DFT results

Task: estimate the PBEsol result for the band of the bend of OH bonded to Ge (the higher in wavenumber of 2 such; one mode per cell) at the reacting site after the step Ge-O-H* + HfCl4 → Ge-O-HfCl3* + HCl (earlier: GeCl4 binds at O-H and loses Cl as HCl, then H2O replaces the grafted group's Cl with OH, releasing HCl (three times)) on α-cristobalite SiO2(101) with 4.9 single silanols per nm² (1.6 nm² cell) (remark: such values missed their lab check in r2SCAN+rVV10; the product may have lower forms).
Answer: ν̃_harm 1296 1/cm